First-principles data

Within GGA-PBE, HfSnO$_4$ in P$\bar{4}$m2, No. 115 is found to have a volume per atom of 11.8 Å^3/atom.